Crystal & Space group & System & Theory & E_vac − E_CBM [eV] \\
\hline
trigonal ordered Cs1.5Rb1.5Bi & P3m1 & (11-20)-oriented surface, 6.4 Å thick film & PBEsol & 1.84 \\
Pt2SSe3 & - & neutral S-on-Pt antisite (next to 1 S and 5 Se) in a sheet, 24-atom cell & PBEsol & 4.44 \\
Na4InBr5 & I4/m & (100) surface, 19.2 Å film & r²SCAN+D4 & 1.79 \\
orthorhombic Cu2ZnO3 & Pmmn & (100)-oriented surface, 7.8 Å thick film & PBEsol & 4.70 \\
hexagonal NaBeP & P-6m2 & (11-20)-oriented surface, 20.1 Å thick film & r²SCAN & 3.29 \\
rhombohedral Sc2Te3 (scandium(III) telluride) & R-3c & (0001)-oriented surface, 9.9 Å thick film & HISS+SOC & 4.57 \\
rhombohedral LaAuO & R-3m & (11-20)-oriented surface, 8.1 Å thick film & r²SCAN+D3(BJ)-ATM & 2.65 \\
tetragonal GaAl2P2Sb & I-4m2 & (100)-oriented surface, 10.0 Å thick film & HLE16 & 4.85 \\
orthorhombic BaHOBr & Pnma & (010)-oriented surface, 4.3 Å thick film & HLE17 & 2.34 \\
tetragonal Cs2MgCl4 & I4/mmm & (001)-oriented surface, 8.4 Å thick film & PBEsol & 0.99 \\
orthorhombic HgP2 & Pna2_1 & (100)-oriented surface, 14.7 Å thick film & r²SCAN & 3.50 \\
monoclinic BaAuSbTe3 & P2_1/m & (010)-oriented surface, 11.1 Å thick film & vdW-DF2 & 3.92 \\
rhombohedral CuBiS2 & R-3m & (11-20)-oriented surface, 6.3 Å thick film & HLE16 & 5.13 \\
Cs2SnCl6 & P-3m1 & (10-10) surface, 18.7 Å film & r²SCAN & 3.33 \\
HgSe & Pmn21 & (100) surface, 15.8 Å film & mTASK & 4.10 \\
NaAuC2 & P4/mmm & (110) surface, 10.5 Å film & PBEsol+D3 & 3.85 \\
orthorhombic TlI3 (thallium(I) triiodide) & Pnma & (010)-oriented surface, 12.4 Å thick film & PBEsol & 4.45 \\
In3Ga2PAs4 & Cm & (010) surface, 6.2 Å film & r²SCAN+rVV10 & 4.57 \\
orthorhombic Sr3SiO & Pnma & (100)-oriented surface, 3.5 Å thick film & r²SCAN+rVV10 & 2.32 \\
ScAlO3 & P21/m & (010) surface, 11.3 Å film & r²SCAN+rVV10 & 1.52 \\
rhombohedral SbAt3 & R-3 & two-dimensional crystal, 2 ML & rVV10 & 4.33 \\
Co2Ge3O8 & C2/m & (100) surface, 14.3 Å film & HSE06 & 2.25 \\
orthorhombic YTaN2O & Pmc2_1 & (010)-oriented surface, 18.4 Å thick film & HSE06 & 2.41 \\
tetragonal NaCuC2 & P4/mmm & (110)-oriented surface, 15.8 Å thick film & r²SCAN+rVV10 & 3.96 \\